Computed values

Compound  Symmetry  Method  Result  experiment
disilver carbonate  C2/c, no. 15  optB86b-vdW  formation energy -0.79 eV per atom  Ag2CO3 (P21/m): formation enthalpy -0.8737 eV/atom (298 K)
AgRuF6  P42/mcm, no. 132  r2SCAN  magnetic moment 0.00 μB per atom  -
KBS2O8  C2, no. 5  HSE06  calculated least direct gap 8.14 eV  -
CsPdMoF6  Imma, no. 74  r2SCAN  density 4.64 g/cm³; energy above competing phases 242 meV/atom; cohesive energy 4.09 eV/atom  -
SiH3Cl  Cmc21  optB86b-vdW  formation energy -0.35 eV per atom  -
LiFe2F6  P2  r2SCAN+U  magnetic moment 0.56 μB per atom  -
CsAs4O6Cl  R-3m  r2SCAN  electronic permittivity by r2SCAN 3.13  -
LiBeP  P4/nmm  LAK  density 1.98 g/cm³; energy above competing phases -119 meV/atom  density 1.98 g/cm³ (anti-PbFCl type)